DFT results

Q: What does DFT-r2SCAN give for a Si dangling bond (backed by three Si) near the interface of HfO2/SiO2 on Si(001) (0.6 Å into the Si from interface 4, the lower (001) face of Si against SiO2, total charge 0, reaction: Si-H → bare Si + H on a nearby anion) (remark: one path at one site in one model; the products have a lower arrangement; the same calculation in HSE06 missed its lab check)?
A: The reverse barrier is 0.18 eV and the reaction energy (final less initial state) is 2.10 eV.

Q: What does rev-vdW-DF2//r2SCAN+rVV10 give for the reaction O-Hf(C5H5)(NMe2)2* + H2 → O-HfH(C5H5)(NMe2)* + HNMe2 (co-reactant's ligand exchange; following O-H* + HfCp(NMe2)3 → O-Hf(C5H5)(NMe2)2* + HNMe2; the grafted Hf is bonded to one O of the surface) on α-cristobalite SiO2(101) with 4.9 single silanols per nm² (1.63 nm² cell) (remark: r2SCAN+rVV10 missed its lab check on barriers; a lower path may exist; other bonds change too)?
A: The reverse barrier (from the adsorbed products) is 0.93 eV and the overall barrier (largest rise from any state to a later one, desorption included) is 1.09 eV.

Task: estimate the RPBE//r2SCAN+rVV10 result for the etch step (*N)2(*NH)SiF + H2O(g) → (*N)(*NH)SiF(OH) + *NH (H2O breaking the Si-N back bond (to *N)) on (0001) face of beta-Si₃N₄ carrying 6.0 OH and 6.0 NH groups per square nanometer (1.50 nm² supercell) (remark: r2SCAN+rVV10 missed its lab check on barriers; a higher saddle may lie on the way; the saddle covers only a later part of the step; the saddle covers only part of the step; the saddle may be that of another motion; the surface is metastable, as it has a lower form).
Answer: reverse barrier 0.50 eV

Task: estimate the r2SCAN+rVV10 result for the reaction Ge2H6(g) + Cl* → GeH3* + GeH3Cl(g) (exchange with a surface group; the two bonds swap partners) at a surface Si atom on Si(001)-(2×1)-Cl surface (surface cell area 2.36 nm²) (remark: not checked against measurements; other bonds change too; the product isn't quite the equation's).
Answer: reverse barrier (from the adsorbed products) 0.65 eV

Task: estimate the rev-vdW-DF2//r2SCAN+rVV10 result for the etch step CCl4(g) → CCl3 (near the surface, with no covalent bond to it) + Cl (on 1 Al), where the CCl3 is held as a cation (CCl4 breaking its C-Cl bond) on unmodified α-Al₂O₃(0001) surface (surface unit cell of 1.37 nm²) (remark: not checked against measurements; the product is barely a minimum).
Answer: reverse barrier 0.00 eV

Q: What does rev-vdW-DF2//r2SCAN+rVV10 give for the etch step (*Si)SiH3 + *Ge-H → *Si + *Ge + SiH4(g) (SiH4 leaving, with a neighbour's H; once the site has reacted with 2 H2) on hydrogen-passivated Si₀.₅Ge₀.₅(100)-2×1 surface with a single H bonded to every dimer atom (reactant geometry at the Si center: r(Si-H) = 1.48, 1.48, 1.49 Å, r(Si-Si) = 2.35 Å, the 2.35 Å bond dissociates, in-plane cell area 1.22 nm²) (remark: r2SCAN+rVV10 missed its lab check on barriers; may include the relief of strain in an etched pit; one random arrangement of the alloy)?
A: The reverse barrier (from the adsorbed products) is 0.59 eV.

Task: estimate the DFT-r2SCAN result for a Si dangling bond (backed by three Si, a model of the Pb1 centre) near the interface of Si₄O₅N₂/Si(001) (1.0 Å into the Si from interface 2, total charge 0, reaction: Si-H → bare Si + H in a nearby bond) (remark: one path at one site in one model; the products have a lower arrangement; the same calculation in HSE06 missed its lab check).
Answer: reverse barrier 0.34 eV and reaction energy (final less initial state) 2.08 eV

Q: What does RPBE give for a silicon dangling bond back-bonded to three carbon atoms near the interface of SiO₂ with the (11̄00) face of 4H-SiC (0.3 Å into the 4H-SiC from interface 2, total charge 0, reaction: Si• + H2 → Si-H + H) (remark: one path at one site in one model; the end was held apart, and is no minimum; a doubtful saddle; no saddle lies above both ends; the same calculation in HSE06 missed its lab check)?
A: The reverse barrier is 0.00 eV.